According to PET-OMat-S (machine-learned potential), ordered Ga1.5Al1.5N2P (space group P3m1) has an energy of formation of -0.6 eV/atom. According to HSE06, Pd5Sn2 (space group P4/mmm) has an energy of formation of -0.7 eV/atom. According to rVV10, C9H7Bi3 (space group P-1) has an energy of formation of 0.4 eV/atom. At the PET-OMat-S (machine-learned potential) level, stannite Cu2HgSnTe4 shows an energy of formation of -0.2 eV/atom. At the r²SCAN level, MgNi2Y (space group P63/mmc) shows an energy of formation of -0.3 eV/atom. At the GGA-PBEsol level, RuSiZr (space group Pnma) shows an energy of formation of -1.0 eV/atom. At the r2SCAN+rVV10+SOC level, F7PSi (space group P-1) shows an energy of formation of -2.6 eV/atom. According to vdW-DF3-opt2, ordered Ga0.2Al0.8As (space group I-4m2) (remark: doubtful: it includes the strain energy of another functional's geometry) has an energy of formation of -0.5 eV/atom. At the HSE06 level, ordered In0.75Ga0.25As0.5Sb0.5 (space group Pm) (remark: doubtful: it includes the strain energy of another functional's geometry) shows an energy of formation of -0.2 eV/atom. According to vdW-DF-cx, CaIr3NbTa (space group I4/mmm) (remark: doubtful: it includes the strain energy of another functional's geometry) has an energy of formation of -0.4 eV/atom. At the HSE06 level, AsPdRh (space group P4/nmm) shows an energy of formation of -0.7 eV/atom. At the GGA-PBEsol level, Hf2Ta3As4 (space group Cm) shows an energy of formation of -0.6 eV/atom. At the optB88-vdW level, Al4V5 (space group I4/mmm) (remark: doubtful: it includes the strain energy of another functional's geometry) shows an energy of formation of -0.2 eV/atom. According to OFR2, Au2SbSn (space group P-6m2) has an energy of formation of -0.1 eV/atom. According to PET-OMat-S (machine-learned potential), Ti4Ni5Ga (space group P4/mmm) has an energy of formation of -0.4 eV/atom. According to MACE-MPA-0 (machine-learned potential), FeMn3Ni12 (space group Im-3m) has an energy of formation of -0.1 eV/atom.